Computed values

Crystal, Space group, Case, Method, Remark, Result
Ge2Rh4Y (001) surface, P4_2/mnm, 3.8 Å slab, r²SCAN, -, average DOS within approximately ±0.2 eV of the Fermi level 0.639 states/eV per atom
Nb2O5 (diniobium pentoxide), P-1, "Ga_Nb, 1 in every 8 substituted", HSE06, -, calculated energy gap between occupied and unoccupied states 0.351 eV; total spin magnetic moment of the cell 2 μB; highest spin magnetic moment among all atomic sites 0.944 μB
Se3TeZr2, Cm, -, MACE-MPA-0 (machine-learned potential), -, cell volume per atom 23 Å³/atom
AuBa2Sb, P4/mmm, "La_Ba, 1 in every 16 substituted", r²SCAN+SOC, doubtful: it includes the strain energy of another functional's geometry, ΔE_sub -0.2 eV
K3Nb2O9Ti, P-3m1, "Nb_K[0] (site 2 of 2), 30 atoms/cell", r²SCAN, -, average DOS within approximately ±0.4 eV of the Fermi level 0.072 states/eV per atom
C6CrNb4Zr, P2/m, -, HSE06, not the ground state, average DOS within approximately ±0.4 eV of the Fermi level 0.239 states/eV per atom; near-EF spin polarization 6.65 %; highest spin magnetic moment among all atomic sites 2.536 μB
K2Li3Br5, C2/m, "neutral Br vacancy (site 3 of 3), 30-atom cell, from the pure elements", SevenNet-l3i5 (machine-learned potential), -, formation energy 2.4 eV
Al2Au2Zn (010) surface, Pmmn, 8.7 Å slab, SOGGA, -, average DOS within approximately ±0.2 eV of the Fermi level 0.346 states/eV per atom
In5SrY4, P4/mmm, -, HISS, -, calculated band-gap energy 0.0 eV
MnAl (manganese aluminum), Pmma, "(100)-oriented surface, 8.5 Å slab", PBEsol, -, mean NN distance 2.563 Å; height difference between the highest and lowest nuclei in the film 6.668 Å; minimum interatomic distance 2.551 Å
Cd4Hg2Se5Te, P3m1, -, vdW-DF3-opt1, -, calculated energy gap between occupied and unoccupied states 0.000 eV
Ca2PdPt (110) surface, Fm-3m, 9.7 Å slab, PBEsol, -, surface energy σ 0.9 J m-2
Au4Ca3La, Im-3m, "La_Au[0], 32 atoms/cell", PBEsol, -, average DOS within approximately ±0.4 eV of the Fermi level 0.658 states/eV per atom
Co5IrSc6 (010) surface, Cmmm, 13.1 Å slab, r²SCAN+rVV10, -, calculated band-gap energy 0.0 eV
Pt7Si2Zn, I4/mmm, "Zn_Pt[0] (12-fold site), 30 atoms/cell", r²SCAN, -, average outward displacement of the defect's nearest neighbors -0.026 Å; maximum displacement of a host atom from its unrelaxed position 0.074 Å
Cu3TiZn4, P4/mmm, "V_Zn[0], 32 atoms/cell", HISS, "doubtful: the run may have ended in a false, metastable or unconverged electronic or spin state", average DOS within approximately ±0.4 eV of the Fermi level 0.350 states/eV per atom